Compound & Space group & System & Functional & Remark & Result & experimental value \\
\hline
Cu$_{4}$Zn$_{2}$SnPbS$_{8}$ & Pm, monoclinic & - & PET-OMAD-S (machine-learned potential) & - & volume 19.8 Å^3/atom & - \\
B$_{8}$PAs$_{6}$Sb & Cm, monoclinic & neutral boron vacancy (site 4 of 8), 32-atom host supercell & DFT-PBEsol & - & calculated highest occupied to lowest unoccupied eigenvalue gap 0.000 eV & - \\
Ag2SiSeTe2 & Cmc21 & (010) surface, 7.4 Å film & MACE-MPA-0 (machine-learned potential) & - & specific surface energy 0.13 J/m2 & - \\
K$_{2}$PdS$_{2}$ & Pbam, orthorhombic & - & DFT-HSE06 & - & calculated E$_{gap}$ 2.21 eV & - \\
HfGeO4 & C2/c & - & DFT-r2SCAN & - & calculated maximum gap around the Fermi energy 4.944 eV; calculated highest occupied to lowest unoccupied eigenvalue gap 4.944 eV & - \\
Sr$_{2}$SiF$_{8}$(001) surface & C2/m, monoclinic & slab thickness = 8.7 Å & vdW-DF3-opt2 & - & calculated lowest direct bandgap 5.215 eV & - \\
ZrZn & Pm$\bar{3}$m, cubic & substitutional copper impurity at the zinc site, 1/16 substitution & DFT-PBEsol & - & energy of substitution 0.44 eV & - \\
MoO3-II & P21/m & Si substituting for O (site 3 of 3), 1 in 24 & DFT (LDA) & doubtful & calculated maximum gap around the Fermi energy 0.583 eV & undoped MoO3 (α): band gap 3.0 eV (approximate, reported values vary from 2.7 to 3.2 eV) \\